HSE06 hybrid DFT predicts that UCuSn (P63/mmc) (+3% biaxial strain in the (0001) plane) has an electronic DOS in a window of about ±0.2 eV centered on the Fermi energy of 0.524 states/eV per atom, a spin polarisation of the electronic states near the Fermi level of 2.83 % and a maximum local spin moment of 2.392 Bohr magnetons.
r2SCAN-L gives cubic Laves phase ScNi2 (+2% strain along the [001] axis, no transverse cell relaxation) an electronic DOS in a window of about ±0.2 eV centered on the Fermi energy of 0.745 states/eV per atom.